First-principles data

We ran r2SCAN+U on Mn$_2$InTaO$_6$ (space group R3) (remark: without LO-TO splitting) and found that its highest zone-center phonon is 765 cm⁻¹.